DFT results

1. Li2CdCl4 (C2): r²SCAN+rVV10 magnetic moment per atom 0.00 μB per atom
2. Lu3GaGe (Pmc21): DFT-r2SCAN magnetic moment per atom 0.00 μB per atom
3. WRhB (Pnma): DFT-PBE crystallographic density D_x 13.95 g/cm^3, energy of cohesion 7.06 eV per atom, density of states at the Fermi level 0.28 per eV per atom
4. cubic Mn2MoO4 (Fd-3m, No. 227): DFT-r2SCAN mean atomic volume 11.9 Å3/atom